First-principles data

We ran PBE on gallium on the titanium site in TiVO4 (Cmmm) (1 in 4) (remark: doubtful) and found that its density of states N(E) averaged over approximately E_F ± 0.4 eV is 0.384 states/eV per atom and its spin polarization P close to the Fermi level is 88.32 %.

We ran PBEsol on bismuth on the tin site in SnSb2Se2Te2 (R-3m) (1 in 4) and found that its density of states N(E) averaged over approximately E_F ± 0.4 eV is 0.441 states/eV per atom.

We ran r2SCAN on NiSi2 (Fm-3m) (remark: doubtful) and found that its density of states N(E) averaged over approximately E_F ± 0.4 eV is 0.286 states/eV per atom.

We ran vdW-DF-C09 on P substituting for S (site 1 of 2) in GeSSe (P3m1) (25% P) and found that its density of states N(E) averaged over approximately E_F ± 0.4 eV is 0.272 states/eV per atom.

We ran PBEsol on P substituting for N (next to 3 Ta and 3 W) in TaW2CN2 (Cm) (16.7% P) and found that its density of states N(E) averaged over approximately E_F ± 0.4 eV is 0.282 states/eV per atom.

When neutral antisite gallium on the lithium sublattice in NaTl-type LiGa (32-atom cell) is calculated with MS2, the density of states N(E) averaged over approximately E_F ± 0.4 eV is 0.206 states/eV per atom.

We ran PBE on zirconium on the tungsten site in tetragonal WSi2 (I4/mmm) (1 in 9) and found that its density of states N(E) averaged over approximately E_F ± 0.4 eV is 0.209 states/eV per atom.

When N substituting for C (site 1 of 6) in NbSiC2 (P3m1) (16.7% N) is calculated with PBE (remark: doubtful), the density of states N(E) averaged over approximately E_F ± 0.4 eV is 0.278 states/eV per atom.

When TaCrAlC (P-3m1) is calculated with LDA (VWN) (remark: doubtful: the average over energy may be far from the value at the Fermi level itself, and can even change the other way), the density of states N(E) averaged over approximately E_F ± 0.4 eV is 0.611 states/eV per atom.

We ran WC on Hf substituting for Lu in LuN (I4/mmm) (under -0.8% of biaxial strain in the (001) plane, 6.25% Hf) and found that its density of states N(E) averaged over approximately E_F ± 0.4 eV is 0.064 states/eV per atom.

We ran PBE on a neutral Ti vacancy in ZrTiN2 (Pmmn) (32-atom cell) and found that its density of states N(E) averaged over approximately E_F ± 0.4 eV is 0.387 states/eV per atom.

We ran PBE on Pt (remark: doubtful) and found that its density of states N(E) averaged over approximately E_F ± 0.4 eV is 1.547 states/eV per atom.